Calculated properties

| compound | space group | system | functional | remark | result |
|---|---|---|---|---|---|
| sinoite (N₂OSi₂) | - | Co at the Si position, charge 0, spin 5/2, about C1 symmetry, nucleus: Si with 1 O at 1.62 Å and 3 N at 1.71 to 1.73 Å, 2.98 Å from the atom with the most spin | PBEsol on HSE06 geometries | the isotropic part lacks core polarization | isotropic part of the ²⁹Si hyperfine tensor -2.98 MHz; axial spin-dipolar term b of the ²⁹Si A-tensor (A∥ = a_iso + 2b) -0.71 MHz |
| tetragonal MgSe₂Zn | P4̄m2 | Br at the Se position, ordered phase of the alloy | DD-RSH-CAM | this method missed its lab check | q_max (stable charge states) 1 e; lower end of the stable charge-state range 0.00 e |
| orthorhombic Hf₀.₅Zr₀.₅O₂ sandwiched between W(001) electrodes | - | La on Hf's site (2.4 Å into the orthorhombic Hf0.5Zr0.5O2 from the electrode's outer plane that the polarization points towards; nearest its centre are La at 0.0 Å, O at 2.4 Å and O at 2.4 Å) in a stack | PBEsol on r2SCAN geometries | atoms' shifts narrowly missed their lab check; one small model of the interface | defect-induced initial-state ΔEB(W 4f) for one atom at a distance of 3.4 Å from the defect center -0.17 eV; initial-state ΔBE(Zr 3d) due to the defect (avg. of 2 atoms, 3.6 Å from defect center) -0.07 eV; defect-induced initial-state ΔEB(W 4f) for one atom at a distance of 3.6 Å from the defect center 0.05 eV; defect-induced initial-state ΔEB(Hf 4f) for one atom at a distance of 3.7 Å from the defect center -0.09 eV; defect-induced initial-state ΔEB(Zr 3d) for one atom at a distance of 3.7 Å from the defect center -0.18 eV; defect-induced initial-state ΔEB(O 1s) for one atom at a distance of 3.7 Å from the defect center 0.14 eV |
| zinc blende GaP | - | P vacancy paired with a Ga vacancy, in the q = -2 charge state | r2SCAN | - | average net Bader charge of 4 gallium atoms at a distance of 4.0 Å from the defect centre 0.77 e; Q_Ga (Bader, single atom at r = 4.7 Å from the defect centre) 0.78 e; average net Bader charge of 2 gallium atoms at a distance of 4.8 Å from the defect centre 0.78 e |
| amorphous Si3N4 with 4.3 NH2 and 4.3 NH per nm² | - | band of the N-H stretch of weakly hydrogen-bonded NH bonded to two Si (one mode per cell) at the reacting site after the step N-H* + Hf(NMe2)4 → N-Hf(NMe2)3* + HNMe2, 1.2 nm² cell | r2SCAN+rVV10 | such values missed their lab check in r2SCAN+rVV10; one small patch, and a learned potential made the glass; the product may have lower forms; rough for a hydrogen-bonded group | 0→1 transition wavenumber (Morse oscillator estimate) 3435 1/cm |
| amorphous phase of In-Ga-Zn-O with 2:3:1 cation stoichiometry | - | O atom (bonded to 1 Ga and 2 Zn; 3.79 Å from the defect) at an O vacancy holding one H (charge +1; as H on metal; the missing O was bonded to 2 Ga and 1 Zn; nearest metals Ga at 1.7 Å, Ga at 1.7 Å, Zn at 2.6 Å, Ga at 3.5 Å and Zn at 3.5 Å) | r2SCAN | not checked against measurements; a learned potential made the glass; includes a lasting rearrangement of the glass; without the cell's charged background, about 0.2 eV higher per unit of positive charge; with the core hole its sign may differ | initial-state O 1s core-level binding energy shift relative to the O average in the defect-free film -0.79 eV; ΔEB(O 1s, initial state) with respect to the same site in the defect-free cell -0.31 eV |
| OH-terminated amorphous SiO₂ (4.1 OH nm⁻²) | - | reaction O-H* + O-In(OH)2* → (O)2In(OH)* + H2O (condensation; following O-H* + InMe3 → O-InMe2* + CH4 and then O-InMe2* + H2O → O-InMe(OH)* + CH4 and then O-InMe(OH)* + H2O → O-In(OH)2* + CH4; the grafted In is bonded to one O and one OH of the surface), calculated in a cell of 1.45 square nanometers | transition-state theory on RPBE//r2SCAN+rVV10 | not checked against measurements; one patch of a glass that a learned potential made; the products lie above the transition state | lg(k/s⁻¹) for passage through the transition state at 100 °C 11.8; lg(k/s⁻¹) for passage through the transition state at 200 °C 12.0; lg(k/s⁻¹) for passage through the transition state at 300 °C 12.1; lg(k/s⁻¹) for passage through the transition state at 400 °C 12.2 |
| amorphous In-Ga-Zn oxide (In:Ga:Zn = 4:1:1) | - | O vacancy with one H 4.2 Å away (charge 0; as H on metal; the missing O was bonded to 1 In and 2 Ga; the metals nearest to the vacant site are In at 1.9 Å, Zn at 2.0 Å, In at 2.4 Å, In at 2.5 Å and Ga at 3.4 Å) | r2SCAN | not checked against measurements; a learned potential made the glass; the structure isn't a minimum in HSE06; this form is never the stable one in HSE06 | square root of the second central moment of the full EPR spectrum due to In, Ga and H hyperfine interactions 355.0 mT; standard deviation of the full EPR spectrum due to In, Ga and H hyperfine splittings excluding the largest-contributing nucleus 6.1 mT; spin-density participation ratio normalised to a cell of about 170 atoms 0.044 |
| N replacing O near the interface of an amorphous Al₂O₃ layer on amorphous In₃GaZn₂O₈ | - | 0.1 Å into the a-In₃GaZn₂O₈ from interface 1 | r2SCAN | one site in one model; the glass itself may hold the carrier; includes a wider rearrangement of the stack; an unsure charge correction; its depth differs with its charge; the same calculation in HSE06 missed its lab check | Fermi level above the amorphous In₃GaZn₂O₈ VBM at which charge states +5 and +4 have equal formation energy 0.21 eV; Fermi level above the amorphous In₃GaZn₂O₈ VBM at which charge states +4 and +3 have equal formation energy 1.12 eV; Fermi level above the amorphous In₃GaZn₂O₈ VBM at which charge states +4 and -1 have equal formation energy 1.08 eV; Fermi level above the amorphous In₃GaZn₂O₈ VBM at which charge states +3 and -1 have equal formation energy 1.07 eV |
| gaseous AlMe2(hmds)⁻ | - | doublet, anion of: (bis(trimethylsilyl)amido)dimethylaluminium | ωB97X-D3(BJ) | the ion is at best metastable | Al(center)–C(ligand) distance 2.010 Å; d(Al–N) 1.917 Å; angle C-Al-C 113 °; narrowest C–Al–N angle 109 °; widest C–Al–N angle 112 ° |
| HCl adsorbed on Si-terminated IrSi(011) (axes b < a < c) precovered with 8.9 Cl per nm² | - | 1.57 nm² of surface per periodic cell | rev-vdW-DF2 | - | q_ads (Bader) -0.01 e; change in work function due to adsorption 0.23 eV; ω_max of the adsorbate (harmonic) 2761 1/cm |
| low-density amorphous InGaZnO₄ (5.24 g/cm³) | - | In atom (bonded to 5 O; 2.65 Å from the defect) at an O vacancy with one H 2.8 Å away (charge -1; as H on metal; the missing O was bonded to 2 Ga and 2 Zn; the metals nearest to the vacant site are Ga at 1.5 Å, Ga at 1.6 Å, Zn at 2.5 Å, Zn at 2.8 Å and Ga at 3.6 Å) | r2SCAN | such values missed their lab check, which had only other elements; a learned potential made the glass; metals trap two of the electrons, and in HSE06 such forms are almost never as stable as charge +1 | ¹¹⁵In NQCC (C_Q) 220 MHz; η (EFG) 0.59 |
| amorphous Ga-Zn mixed oxide with a molar Ga-to-Zn ratio of 1:5 | - | O atom (neighbours Zn at 1.96 Å (which has 3 O), Zn at 1.99 Å (4 O), Zn at 2.00 Å (4 O), Zn at 2.01 Å (4 O); 2.19 Å from the defect) at an O vacancy holding one H (charge 0; as H on metal; the missing O was bonded to 4 Zn; nearest metals Zn at 1.8 Å, Zn at 1.9 Å, Zn at 2.1 Å, Zn at 2.4 Å and Zn at 3.6 Å) | HSE06 on r2SCAN geometries | a learned potential made the glass; this form is never the stable one in HSE06 | s-orbital spin population in the atom's PAW sphere 0.009 electrons; α minus β p-electron population in the atom's PAW sphere 0.056 electrons |
| rutile GeO₂ | - | H interstitial paired with an O vacancy, in the q = +1 charge state | r2SCAN | the H fills the vacancy | Q_O (Bader, single atom at r = 3.2 Å from the defect centre) -1.29 e; Q_O (Bader, single atom at r = 4.0 Å from the defect centre) -1.31 e |
| h-BN | - | Si at the B position paired with antisite B on the N sublattice, at the measured lattice, charge -1, atom: Si with 2 N at 1.69 Å and 1 B at 1.75 Å, part of the defect | HSE06 ΔSCF on r2SCAN geometries | such values missed their lab check; the frozen core may make Si's shifts 10 to 20% too large | Si 2p BE shift referenced to the silicon-on-boron defect with charge +1 -4.36 eV |
| vitreous Hf₂Si₂O₅N₂ | - | reaction Si-O + H2 → Si-H + H-O of one molecule with one Si-O bond, minimum over the sampled bonds of this type | r2SCAN on r2SCAN+rVV10 geometries | barely checked against measurements; a learned potential made the glass; probably about 0.2 eV too low, to judge by coupled cluster on molecules; the search is unsure in glasses with a metal; the attacked bond doesn't fully break; a higher saddle may lie on the way | energy of the transition state with respect to the separated reactants (free molecule and glass) 1.43 eV |
| GaN(0001) with 75% OH and 25% H₂O on the top-layer Ga sites | - | C atom (in C6H8N, which has no bond to the surface; bonded to H and 2 C; one of 5 alike) of reacted aniline (turned into C6H8N (with H from the slab, with no bond to the surface)), at a coverage of 0.95/nm² | PBEsol ΔSCF on r2SCAN+rVV10 geometries | its lab check passed, but had no case like this; the slab has an unscreened polarization field; the surface is metastable, as it has a lower form; the slab's own field lowers the top's lines by roughly 0.2 eV against the substrate's; other products may be lower | C 1s core-level binding energy (CLBE, from the surface's pre-adsorption vacuum level, aligned to one measured peak) 290.22 eV |
| Ta2C | P-3m1 | F trapped at a vacancy of C, F next to 6 Ta, including the vacancy's formation, F taken from F2 gas, removed C referred to the pure element | r2SCAN+rVV10 on rescaled r2SCAN geometries | not checked against measurements | solution energy without ZPE correction 1.52 eV; solution energy with zero-point vibrational energy (ZPVE) evaluated at the r2SCAN level 1.53 eV |
| HfO₄Zr | Pc | La at the Hf position paired with Ga at the Hf position, polar orthorhombic phase, Hf and Zr in alternate (001) planes, charge -1, spin 1/2, about C1 symmetry, nucleus: Zr with 7 O at 2.05 to 2.32 Å, 2.15 Å from the atom with the most spin | PBEsol on HSE06 geometries | this charge is never the stable one; the isotropic part is numerically unsure by about 3 MHz; the isotropic part lacks core polarization | ⁹¹Zr isotropic hyperfine coupling constant -5.53 MHz |
| Re | P63/mmc | free-standing 0.42 nm thick (10-11) film, 4 atomic layers, both faces Re-terminated and cut 0.35 Å above the next layer | r2SCAN | - | Fermi-level DOS per atom 0.993 states/(eV atom) |
| hydroxylated anatase TiO₂(001) surface (4.7 terminal OH/nm²) | - | C atom (in C9H21O6Ti; bonded to 3 H and C; one of 6 alike) of the adsorbed product of the step O-Ti(OiPr)3* + O3 → O-Ti(OiPr)2(OCMe2-OOOH)* (earlier: Ti(OiPr)4 binds at O-H and loses OiPr as iPrOH), at a coverage of 0.78/nm² | r2SCAN ΔSCF on r2SCAN+rVV10 geometries | not checked against measurements; the real surface's full reconstruction is left out; the product may have lower forms | core-level C 1s binding-energy shift (relative to C bonded to 3 H and C in gaseous Ti(OiPr)4) -0.21 eV; initial-state part of the C 1s shift (relative to C bonded to 3 H and C in gaseous Ti(OiPr)4) 0.58 eV |
| amorphous Ga-Zn mixed oxide with a molar Ga-to-Zn ratio of 2:1 | - | O atom (bonded to 3 Ga and 1 Zn; 3.51 Å from the defect) at interstitial H (charge +1; as a hydroxyl; nearest metals Ga at 2.4 Å, Zn at 2.5 Å, Ga at 2.6 Å, Ga at 3.0 Å and Ga at 3.1 Å) | r2SCAN | not checked against measurements; a learned potential made the glass; without the cell's charged background, about 0.2 eV higher per unit of positive charge; with the core hole its sign may differ | initial-state O 1s core-level binding energy shift relative to the O average in the defect-free film 0.44 eV; ΔEB(O 1s, initial state) with respect to the same site in the defect-free cell 0.11 eV |
| 4H-CSi | - | Ge at the Si position paired with B at the Si position, 4H polytype, charge 0, spin 1/2, on the hexagonal site of Si and the hexagonal site of Si, about C1 symmetry, nucleus: Si with 4 C at 1.86 to 1.90 Å, 1.86 Å from the atom with the most spin | DD-PBE0 on HSE06 geometries | - | net unpaired spin inside the atomic Voronoi polyhedron 0.008 electrons |
| Si-doped wurtzite AlN with Si on 6.25% of cation sites and charge-compensating vacancies on 2.08% of cation sites | - | (0001)-oriented film at +2% epitaxial strain, biaxial, one Al₄₄Si₃N₄₈ special quasirandom structure, uniform switching through the hexagonal layered (h-BN-type) phase | PBEsol | the same calculation in r2SCAN+rVV10 missed its lab check; real films switch at far lower fields | forward-switching intrinsic Ec, from the steepest gradient of the energy–polarization path 24.8 MV/cm; homogeneous-switching coercive field from the path's steepest slope, backward 24.9 MV/cm |